Computed values

Crystal, Space group, System, Functional, Remark, Result
Cs2AgCrI6, Fm-3m, -, HSE06, -, calculated min. direct gap 1.19 eV; calculated SOC-corrected band gap 0.99 eV
Fr2YbAgBr6, Fm-3m, -, r2SCAN+rVV10, -, calculated min. direct gap 0.09 eV
LaAuAl5, P4/mmm, -, r²SCAN, -, E_f -0.33 eV per atom
KNaFeSi4O10, P-1, -, r2SCAN+U, -, net magnetization 0.20 T
Sc2Pd4InSn, R-3m, -, r²SCAN, -, imaginary dielectric function ε_2 (interband only) at 0.5 eV 45; imaginary dielectric function ε_2 (interband only) at 0.75 eV 32; imaginary dielectric function ε_2 (interband only) at 1 eV 23; imaginary dielectric function ε_2 (interband only) at 1.25 eV 15; imaginary dielectric function ε_2 (interband only) at 1.5 eV 26; imaginary dielectric function ε_2 (interband only) at 2 eV 7.2
Rb4YbI6, R-3c, -, HSE06, -, calculated bandgap 3.14 eV
AcVO4, I4_1/amd, -, r²SCAN, -, energy offset between the first and second valence bands 0.00 eV
Sc3Ni2IrAl3, P-62m, Mössbauer signal from 193Ir nuclei, r²SCAN, -, Ir isomer shift relative to Ir metal 1.64 mm/s
Ra3Tc2O9, R-3m, -, HSE06, -, calculated bandgap 0.78 eV
Cs2NaRuF6, Fm-3m, -, r²SCAN, -, E_f -2.65 eV per atom
UNbO5, P222_1, -, r2SCAN+U shifted to the HSE06 gap, -, RI at 589 nm (along a) 2.32; n_b(589 nm) 2.18; refractive index along the c axis at 589 nm 2.21
BaPt2ZnGa, I-4m2, -, r²SCAN, -, Ba 5p electron count per atom (filled states) 6.0; Ba 5p-band center vs. E_F (occupied states) -13.28 eV; Pt 5d electron count per atom (filled states) 9.2; Pt 5d-band center vs. E_F (occupied states) -3.17 eV; Zn 3d electron count per atom (filled states) 10; Zn 3d-band center vs. E_F (occupied states) -7.33 eV
Na2Li2MoO4, P-1, -, r2SCAN+U, -, Mo 4d electron count per atom (filled states) 3.8; occupied Mo 4d band center relative to the valence band maximum -3.84 eV; O 2p electron count per atom (filled states) 5.2; occupied O 2p band center relative to the valence band maximum -3.37 eV
Rh4PtGa, Cmmm, -, r²SCAN, -, average QTAIM charge of Rh -0.06 e; average QTAIM charge of Pt -0.56 e; average QTAIM charge of Ga 0.79 e
Mg4Pd2CuAg, R-3m, -, r²SCAN, -, principal EFG component V_zz at the Pd site -0.08 ×10²¹ V/m²; electric field gradient asymmetry η at the palladium nucleus 0.00; magnitude of the Pd quadrupole coupling constant 1.32 MHz; highest zero-field quadrupole resonance frequency of the Pd nuclei 0.397 MHz; principal EFG component V_zz at the Cu site 0.07 ×10²¹ V/m²; electric field gradient asymmetry η at the copper nucleus 0.00
Dy3GaO6, Cmc21, -, r²SCAN, -, electron effective mass along the c axis 0.44 m₀; electron effective mass along a 0.46 m₀; b-axis electron effective mass 0.48 m₀
Pt6Ga8Al, R-3, -, r²SCAN, "metallic, and in good metals electrons carry most of the heat", bulk/shear modulus ratio 2.93; longitudinal sound velocity v_L 4.33 km/s; sound velocity v_T (shear mode) 2.10 km/s; average acoustic velocity 2.36 km/s; θ_D 277 K; minimum lattice contribution to the thermal conductivity 0.74 W/(m K)
Sr3In2Ge2, Immm, -, r²SCAN, -, unscreened Drude plasma frequency ħω_p 2.41 eV; smallest principal value of unscreened ħω_p 0.92 eV; lowest plasmon frequency 0.65 eV; interband absorption edge 0.70 eV; transparency bandwidth above the plasmon resonance 0.05 eV; opaque-surface solar absorptance α_sol 57 %
LaSc2Fe, P4/mmm, -, r²SCAN, -, real relative permittivity (n² − k²) at 633 nm -6.7; imaginary dielectric function ε_2(633 nm) 20
Ba2Ga3Al6, P-62m, -, r²SCAN, -, unscreened Drude plasma frequency ħω_p 3.39 eV; smallest principal value of unscreened ħω_p 3.33 eV; lowest plasmon frequency 12.16 eV; opaque-surface solar absorptance α_sol 40 %; T_lum (film thickness 10 nm) 14 %; hyperbolic bandwidth 0.00 eV
InGeO3, P-31m, -, GW (G₀W₀@r2SCAN), -, calculated bandgap 3.52 eV
CsKPdCl6, P312, -, r2SCAN+rVV10, -, closest Pd–Cl contact distance 2.33 Å; closest K–Cl contact distance 3.08 Å; closest Cs–Cl contact distance 3.40 Å
C14H18N2O5Zn, C2/c, -, r2SCAN+rVV10, -, atomic volume 7.9 Å³ per atom
Rb2NiAuBr6, I4/mmm, -, HSE06, -, size of the largest magnetic moment inside any nickel atomic sphere 1.52 Bohr magnetons; size of the largest magnetic moment inside any gold atomic sphere 0.30 Bohr magnetons